DFT results

At the GGA-PBEsol level, Ti2NbVO8 [Cm] (-1% biaxial strain in the (001) plane) shows a net magnetic moment μ of 0.16 μ_B/atom. According to MEAM (force field), CoNi3 [Cmmm] has a volume of 11.0 Å3/atom. At the PET-OMAD-S (machine-learned potential) level, H8Li3N4Tl [I-4] shows a C11 of 32.14 GPa, a C12 of 10.85 GPa, a C13 of 10.36 GPa, a C33 of 42.21 GPa and a C44 of -217.1 GPa. At the GGA-PBE level, HfO8Si2Sn [I-4m2] shows a lowest ω_opt(Γ) (< 0 if imaginary) of 142.0 cm^-1. At the SevenNet-l3i5 (machine-learned potential) level, GeO4Zr [P4/mmm] shows a lowest ω_opt(Γ) (< 0 if imaginary) of -325.6 cm^-1. According to rev-vdW-DF2, AuBiSe2 [P3m1] has a formation energy per atom of 0.03 eV atom⁻¹. At the DFT-LDA level, c-Na3S4Sb shows a calculated minimum vertical band gap of 1.676 eV. According to Stillinger-Weber (force field), Cd3S5SeZn3 [P3m1] has a compression modulus of 76 GPa. According to r2SCAN+rVV10, Si5C3Ge2 [I-4m2] has a density of electronic states g(E) within roughly 0.2 eV on either side of the Fermi level of 0.170 states/eV per atom. According to GLLB-SC, ordered Hf0.75Ti0.25O2 [P-4m2] (at 4 GPa) has a calculated minimum vertical band gap of 4.236 eV. According to optB88-vdW, Ge7SiC8 [P3m1] has a volume of 13.3 Å3/atom. According to GGA-PBE, NPSn2 [R-3m] has a ρ of 6.547 g/cm3, an average nearest-neighbor distance of 2.570 Å, an a-axis length of 3.708 Å, a lattice parameter c of 18.05 Å and a mean bond length between the Sn site and its 3 nearest neighbours of 2.519 Å.